Computed values

wurtzite AlN (P63mc), Zr on Al's site next to Zr on Al's site, charge -1, spin 1/2, about Cs symmetry, nucleus: Al with 4 N at 1.80 to 1.92 Å, 3.2 Å from the atom with the most spin, mean of 2 alike; hybrid DFT (HSE06) (remark: the isotropic part lacks core polarization); isotropic ²⁷Al HFCC: 22.4 MHz; ²⁷Al anisotropic hyperfine constant b (A∥ = a + 2b): 1.41 MHz
α-alumina, pair made of Ga on the Al site and N on the O site, charge +2, spin 1/2, about C1 symmetry, nucleus: Al with 5 O at 1.84 to 1.96 Å and 1 N at 2.10 Å, 2.1 Å from the atom with the most spin; PBEsol on HSE06 geometries (remark: the isotropic part lacks core polarization); isotropic ²⁷Al HFCC: -11.7 MHz; ²⁷Al anisotropic hyperfine constant b (A∥ = a + 2b): 2.03 MHz